Calculated properties

We ran HSE06 hybrid DFT on a neutral Rb monovacancy (V_Rb) (4-fold site) in Rb₄IrO₄ [C2/m] (36 atoms/cell) (remark: doubtful) and found that its calculated largest energy gap near the Fermi level is 0.927 eV.